Simulation summary

[r2SCAN] monoclinic Ba-Sr-Ca compound Ba2SrCa6 (C2/m): average volume per atom = 50 Å³ per atom
[r2SCAN] tetragonal Zr-Ir-In compound Zr12IrIn3 (P4/mmm): average volume per atom = 22 Å³ per atom